r²SCAN-D4//rev-vdW-DF2 predicts that solid Ni(C7H14NS2)2 (C7H14NS2 has SMILES CCCN(CCC)C(=S)[S-]) (molecular crystal, SG P-1, 2 f.u./primitive cell, disordered structure treated as ordered) (remark: the same calculation in rev-vdW-DF2 missed its lab check on differences between like compounds; melting and decomposition are ignored; this method overstates metal-organics' vapor pressures, on average over tenfold; a very soft mode may overstate the entropy and pressure) has a log10 of the vapor pressure in Pa (25 °C) of -8.5, a log10 of the vapor pressure in Pa (200 °C) of 2.1, a log10 of the vapor pressure in Pa (250 °C) of 3.8, a log10 of the vapor pressure in Pa (300 °C) of 5.1 and a sublimation temperature at a vapor pressure of 1 Torr of 475 K. r²SCAN+rVV10//rev-vdW-DF2 predicts that solid Zr(C8H16NO)4 (C8H16NO has SMILES CC(C)N=C([O-])C(C)(C)C) (molecular crystal, space group Cc, 2 formula units per primitive cell) (remark: the same calculation in rev-vdW-DF2 missed its lab check on differences between like compounds; melting and decomposition are ignored) has a log10 of the vapor pressure in Pa (25 °C) of -10.2, a log10 of the vapor pressure in Pa (200 °C) of 0.4, a log10 of the vapor pressure in Pa (250 °C) of 2.1, a log10 of the vapor pressure in Pa (300 °C) of 3.4 and a sublimation temperature at a vapor pressure of 1 Torr of 526 K. rev-vdW-DF2 gives solid In(iPr-guan)3 (molecular crystal in the P-1 structure, primitive cell of 2 formula units) (remark: this method missed its lab check on differences between like compounds; melting and decomposition are ignored; this method overstates metal-organics' vapor pressures, on average over tenfold; this functional's sublimation energies depend on the pseudopotentials) a log10 of the vapor pressure in Pa (25 °C) of -7.6, a log10 of the vapor pressure in Pa (150 °C) of 0.0, a log10 of the vapor pressure in Pa (200 °C) of 1.9, a log10 of the vapor pressure in Pa (250 °C) of 3.4 and a sublimation temperature at a vapor pressure of 1 Torr of 480 K. r²SCAN-D4//rev-vdW-DF2 gives solid Ge2H6S (SMILES [GeH3][S][GeH3]) (molecular crystal, space group Pbcn, 8 formula units per primitive cell, hypothetical packing copied from the Si analogue) (remark: the same calculation in rev-vdW-DF2 missed its lab check on differences between like compounds; melting and decomposition are ignored) a log10 of the vapor pressure in Pa (-100 °C) of -0.4, a log10 of the vapor pressure in Pa (-50 °C) of 3.0, a log10 of the vapor pressure in Pa (0 °C) of 5.1, a log10 of the vapor pressure in Pa (25 °C) of 5.8 and a sublimation temperature at a vapor pressure of 1 Torr of 208 K. r²SCAN-D4//rev-vdW-DF2 predicts that solid Zn2(C10H24N3O)2(Et)2 (C10H24N3O has SMILES CN(C)CC([O-])(CN(C)C)CN(C)C) (molecular solid crystallizing in P-1, primitive cell containing 1 formula unit) (remark: the same calculation in rev-vdW-DF2 missed its lab check on differences between like compounds; melting and decomposition are ignored; this method overstates metal-organics' vapor pressures, on average over tenfold) has a log10 of the vapor pressure in Pa (25 °C) of -4.3, a log10 of the vapor pressure in Pa (100 °C) of 0.2, a log10 of the vapor pressure in Pa (150 °C) of 2.3, a log10 of the vapor pressure in Pa (200 °C) of 4.0 and a sublimation temperature at a vapor pressure of 1 Torr of 419 K. r²SCAN-D4//rev-vdW-DF2 gives solid In(iPr-amd)2Cl (molecular crystal in the C2/c structure, primitive cell of 2 formula units) (remark: the same calculation in rev-vdW-DF2 missed its lab check on differences between like compounds; melting and decomposition are ignored; this method overstates metal-organics' vapor pressures, on average over tenfold) a log10 of the vapor pressure in Pa (25 °C) of -3.1, a log10 of the vapor pressure in Pa (125 °C) of 2.4, a log10 of the vapor pressure in Pa (175 °C) of 4.2, a log10 of the vapor pressure in Pa (225 °C) of 5.6 and a sublimation temperature at a vapor pressure of 1 Torr of 392 K. rev-vdW-DF2 predicts that solid Cu2(C7H12N3)2 (C7H12N3 has SMILES C1CN=C2[N-]CCCN2C1) (molecular crystal in the P21/c structure, primitive cell of 2 formula units) (remark: this method missed its lab check on differences between like compounds; melting and decomposition are ignored; this method overstates metal-organics' vapor pressures, on average over tenfold; a very soft mode may overstate the entropy and pressure; this functional's sublimation energies depend on the pseudopotentials) has a log10 of the vapor pressure in Pa (25 °C) of -11.9, a log10 of the vapor pressure in Pa (250 °C) of 0.6, a log10 of the vapor pressure in Pa (300 °C) of 2.1, a log10 of the vapor pressure in Pa (350 °C) of 3.3 and a sublimation temperature at a vapor pressure of 1 Torr of 575 K. r²SCAN-D4//rev-vdW-DF2 predicts that solid-phase Ti(NO<sub>3</sub>)<sub>4</sub> (molecular crystal in the P21/c structure, primitive cell of 4 formula units) (remark: the same calculation in rev-vdW-DF2 missed its lab check on differences between like compounds; melting and decomposition are ignored) has a log10 of the vapor pressure in Pa (-50 °C) of -1.1, a log10 of the vapor pressure in Pa (0 °C) of 2.0, a log10 of the vapor pressure in Pa (25 °C) of 3.1, a log10 of the vapor pressure in Pa (50 °C) of 4.1 and a sublimation temperature at a vapor pressure of 1 Torr of 276 K. rev-vdW-DF2 predicts that solid C8H24O12Si8 (SMILES C[Si]12O[Si]3(C)O[Si]4(C)O[Si](C)(O1)O[Si]1(C)O[Si](C)(O2)O[Si](C)(O3)O[Si](C)(O4)O1) (molecular solid crystallizing in R-3, primitive cell containing 1 formula unit) (remark: this method missed its lab check on differences between like compounds; melting and decomposition are ignored; this functional's sublimation energies depend on the pseudopotentials) has a log10 of the vapor pressure in Pa (25 °C) of -10.0, a log10 of the vapor pressure in Pa (250 °C) of 1.0, a log10 of the vapor pressure in Pa (300 °C) of 2.3, a log10 of the vapor pressure in Pa (350 °C) of 3.3 and a sublimation temperature at a vapor pressure of 1 Torr of 567 K. rev-vdW-DF2 gives solid Cu(C14H28N3OS)2 (C14H28N3OS has SMILES CC(C)N(C(=O)N=C([S-])N(C(C)C)C(C)C)C(C)C) (molecular crystal, space group P-1, 1 formula unit per primitive cell) (remark: this method missed its lab check on differences between like compounds; melting and decomposition are ignored; this method overstates metal-organics' vapor pressures, on average over tenfold; a very soft mode may overstate the entropy and pressure; this functional's sublimation energies depend on the pseudopotentials) a log10 of the vapor pressure in Pa (25 °C) of -13.6, a log10 of the vapor pressure in Pa (200 °C) of -0.3, a log10 of the vapor pressure in Pa (250 °C) of 1.8, a log10 of the vapor pressure in Pa (300 °C) of 3.6 and a sublimation temperature at a vapor pressure of 1 Torr of 531 K. r²SCAN+rVV10//rev-vdW-DF2 gives solid Cu(C8H14NO)2 (C8H14NO has SMILES CC([O-])=CC(C)=NC(C)C) (molecular crystal in the C2/c structure, primitive cell of 2 formula units) (remark: the same calculation in rev-vdW-DF2 missed its lab check on differences between like compounds; melting and decomposition are ignored) a log10 of the vapor pressure in Pa (25 °C) of -4.8, a log10 of the vapor pressure in Pa (100 °C) of -0.4, a log10 of the vapor pressure in Pa (150 °C) of 1.7, a log10 of the vapor pressure in Pa (200 °C) of 3.3 and a sublimation temperature at a vapor pressure of 1 Torr of 436 K. r²SCAN+rVV10//rev-vdW-DF2 predicts that solid C4H11ClSi (SMILES C[Si](C)(C)CCl) (molecular crystal, space group Pna21, 4 formula units per primitive cell) (remark: the same calculation in rev-vdW-DF2 missed its lab check on differences between like compounds; melting and decomposition are ignored) has a log10 of the vapor pressure in Pa (-75 °C) of 0.1, a log10 of the vapor pressure in Pa (-25 °C) of 3.0, a log10 of the vapor pressure in Pa (25 °C) of 4.9 and a sublimation temperature at a vapor pressure of 1 Torr of 230 K.